First-principles data

Crystal	System	Method	Remark	Nuclear quadrupole coupling constant C_Q of ¹⁷O [MHz]
amorphous InGaZnO4 of low density (5.24 g/cm³)	O atom (bonded to 2 In and 1 Ga; 3.34 Å from the defect) at an O vacancy holding one H (charge +1; as H on metal; the missing O was bonded to 1 In and 2 Zn; nearest metals In at 1.9 Å, Zn at 2.2 Å, Zn at 2.3 Å, Zn at 3.3 Å and In at 4.1 Å)	LAK on r²SCAN geometries	such values missed their lab check; a learned potential made the glass; includes a lasting rearrangement of the glass	3.22